Computed values

Compound	Symmetry	Method	Average atomic basin volume of cerium from Bader analysis [Å3]	Average atomic basin volume of germanium from Bader analysis [Å3]	Average atomic basin volume of iodine from Bader analysis [Å3]
CeGeI6	C2/m, No. 12	r²SCAN+rVV10	20.5	18.9	47.5